1. Zr6AgAu [Pm-3]: DFT (LDA) (remark: doubtful: it includes the strain energy of another functional's geometry) formation energy -0.22 eV atom⁻¹